DFT results

Si(001)-(2×1) slab with the remaining surface sites passivated by hydrogen, band of the symmetric Si-H stretch of SiH2 bonded to two Si (one mode per cell) at the reacting site after the step Si2H6(g) → Si2H5* + H* (at the two atoms of one dimer (bare Si and bare Si)), 2.4 nm² supercell by DFT-PBEsol (remark: not checked against measurements; the product may have lower forms; rough, from few k-points) → I_IR per cell (in-plane, x + y) 80 km/mol
OH-terminated amorphous SiO2 (4.1 OH nm⁻²), band of the antisymmetric Si-O stretch of O bonded to two Si (one mode per cell) at the reacting site after the step O-H* + Si(nPr)Cl3 → O-Si(nPr)Cl2* + HCl, 1.5 nm² supercell by DFT-PBEsol (remark: not checked against measurements; one small patch, and a learned potential made the glass; the product may have lower forms) → infrared intensity I_⊥ (per cell, field perpendicular to the surface plane) 240 km/mol